Computed values

L12 CrPd3 [Pm-3m], +2.25% shear strain between [110] and [001] by mBEEF (remark: not the ground state) → theoretical Eg 0.0 eV
BeZnCdS2Se [P21] by DFT (PBEsol) → bulk modulus 73 GPa
hcp Cd [P6_3/mmc] by r2SCAN+D3(BJ) (remark: doubtful: the k-mesh, or the interpolation on it, may be too coarse) → density of states N(E) averaged over approximately EF ± 0.2 eV 0.204 states/eV per atom, mean Fermi velocity ⟨vF⟩ 15.02 10⁵ m/s
cubic Cs2NaAsF6 [Fm-3m] by DFT (LDA) → mean atomic volume 16 Å³ per atom